DFT results

We ran r²SCAN+D3(BJ)-ATM on a B(C) center in Sc5C [R-3m] (substituted fraction x = 1/4) and found that its substitutional energy is 1.79 eV. We ran rVV10 on a neutral V(W) center (site 2 of 2) in W2Ta2S3Se5 [P3m1] (supercell size: 48 atoms) and found that its density of states within about 0.4 eV of the Fermi energy is 0.528 states/eV per atom. We ran DFT (PBEsol) on O substituting for N in Ba3FeN3 [P63/m] (1 in 12) and found that its density of states within about 0.4 eV of the Fermi energy is 0.408 states/eV per atom, its near-EF spin polarization is 2.48 %, its net magnetic moment of the simulation cell (spin only) is 0.820 μ_B and its maximum site-projected spin moment is 1.328 μ_B. When a neutral V(Ni) center (11-fold site) in Ni5As2 [C2/c] (supercell size: 28 atoms, chemical potential limit: Ni-rich) is calculated with r²SCAN+rVV10, the energy of formation is 0.00 eV. When Bi substituting for Al in NiAs-type AlAs [P63/mmc] (12.5% Bi) is calculated with r2SCAN meta-GGA, the density of states within about 0.4 eV of the Fermi energy is 0.180 states/eV per atom. When Ag3RhSc4 [P4/mmm] is calculated with DFT-LDA, the density of states within about 0.4 eV of the Fermi energy is 0.869 states/eV per atom. We ran HSE06 hybrid DFT on a ZnRh4Hf2Sc(10-10) slab [R-3m] (6.4-Å-thick slab) and found that its calculated band gap Eg is 0.00 eV. When a Ga(Pt) center in ZnPtRhHf [I-4m2] (substituted fraction x = 1/8) is calculated with r²SCAN+rVV10, the substitutional energy is 2.08 eV. In the lab, CdSe (P63mc) shows an electron affinity of 4.95 eV (approximate value). When the (1 0 0) surface plane of CdSe (cadmium selenide) [Pmmn] (6.5-Å-thick slab) is calculated with HSE06 hybrid DFT, the E_vac − E_CBM is 3.99 eV. When a neutral V(Ti) center (site 2 of 2) in PtTi3Se6 [R-3] (supercell size: 30 atoms) is calculated with rev-vdW-DF2, the density of states within about 0.4 eV of the Fermi energy is 0.547 states/eV per atom. When a TaHf2Mg3N6(1 0 0) slab [C2/m] (13.3-Å-thick slab) is calculated with r²SCAN+SOC, the calculated band gap Eg is 0.00 eV. When Zn4NiPtScLa [Amm2] is calculated with DFT-LDA (remark: doubtful: it includes the strain energy of another functional's geometry), the energy of mixing ΔE_mix (reference states: La2PtNiZn4 and Sc2PtNiZn4, both in space group Amm2) is 46.52 meV/atom. We ran r²SCAN+rVV10 on a SnCoHf2(1 0 0) slab [P21/m] (10.9-Å-thick slab) and found that its work function Φ is 4.40 eV. We ran HSEsol on an AlInN2(0 1 0) slab [Pna21] (6.6-Å-thick slab) and found that its ionization energy is 6.23 eV. When an Ir2LaB2C(1 0 0) slab [I4/mmm] (9.6-Å-thick slab) is calculated with r²SCAN+SOC, the calculated band gap Eg is 0.00 eV. When Ag2SrTe2 [I4/mmm] is calculated with DFT-LDA, the average volume per atom is 26.0 A^3/atom. When Ga8Ag6Pd2Sr3Ba [Fmm2] is calculated with r²SCAN+SOC (remark: doubtful: it includes the strain energy of another functional's geometry), the energy of mixing ΔE_mix (reference states: Ba2PdAg3Ga4 and Sr2PdAg3Ga4, both in space group P-4m2) is 0.101 meV/atom. We ran WC on a neutral Ga interstitial in Ga3NP2 [I-4m2] (30-atom cell, from the pure elements) (remark: doubtful: it includes the strain energy of another functional's geometry) and found that its energy of formation is 1.70 eV. We ran HSE12 on the (001) surface of In3Ga2Te5 [I4/mmm] (15.0 Å film) and found that its density of states within about 0.2 eV of the Fermi energy is 0.362 states/eV per atom. We ran r2SCAN meta-GGA on a ZnIr3(1 0 0) slab [I4/mmm] (5.7-Å-thick slab) and found that its density of states within about 0.2 eV of the Fermi energy is 1.011 states/eV per atom. We ran WC on the (110) surface of Ni2CuAl [Pmmm] (4.1 Å film) (remark: doubtful: it includes the strain energy of another functional's geometry) and found that its E_surf is 1.87 J/m2. When the (001) surface of YZn2Sn2 [Cmcm] (6.5 Å film) is calculated with DFT-LDA, the work function Φ is 4.09 eV. We ran HSE06 hybrid DFT on a neutral Y(Rh) center in RhY2Si2 [C2/m] (supercell size: 30 atoms) and found that its density of states within about 0.4 eV of the Fermi energy is 0.465 states/eV per atom. We ran DD-r²SCANH on VCu3SSe3 [R3m] and found that its calculated band gap Eg is 1.93 eV. We ran r2SCAN meta-GGA on a Ni(Rh) center in RhNbZr2 [P4/mmm] (substituted fraction x = 1/8) and found that its a-axis lattice constant is 3.307 angstrom, its unit-cell parameter c is 6.893 angstrom, its mean distance between the dopant and its 8 nearest neighbours is 2.837 angstrom and its relative change in volume per atom is -0.335 %. When a C(B) center in Ir4Sc2Mg2B [I4/mmm] (substituted fraction x = 1/4) is calculated with r2SCAN meta-GGA, the substitutional energy is 1.49 eV. We ran DFT (PBEsol) on ZrNbMn2 [Fm-3m] (remark: without LO-TO splitting) and found that its top zone-centre optical mode is 244 cm-1. When a NiCoSi(0 0 1) slab [Pnma] (10.5-Å-thick slab) is calculated with HISS, the work function Φ is 4.77 eV. Experimentally, Ta (Im-3m) has a band gap of 0 eV (a metal, no gap). We ran WC on Ta [Im-3m] and found that its calculated band gap Eg is 0.00 eV. We ran LC-ωPBE+SOC on a neutral Zn(i) center in ZnHgTe2 [P1] (supercell size: 24 atoms) and found that its calculated widest band gap in the vicinity of the Fermi level is 4.199 eV and its calculated electronic gap between occupied and empty levels is 4.199 eV. When AlGaSc2N4 [C2/m] is calculated with DFT (PBEsol), the average volume per atom is 10.0 A^3/atom. We ran HSE06 hybrid DFT on a Ti2HfC2(11-20) slab [R-3m] (9.4-Å-thick slab) and found that its density of states within about 0.2 eV of the Fermi energy is 0.429 states/eV per atom.